r2SCAN+rVV10 run on a-SiO2 with an OH site density of 4.1 sites/nm², reaction MoF6 → MoF5* + F* at a full inhibitor layer of bis(dimethylamino)dimethylsilane (bound by SiMe2(NMe2)2 + H* → SiC4H12N* + C2H7N; 2.1 per nm²), 1.45 nm² supercell (remark: not checked against measurements; one patch of a glass that a learned potential made; the slab has a lower form) finished: apparent barrier (transition state vs. separated reactants) = 1.01 eV, activation energy from the adsorbed state = 1.65 eV